formula; space group; functional; formation energy [eV/atom]
CaH₂PbO₂Br₂; Cm, monoclinic; r2SCAN meta-GGA; -1.72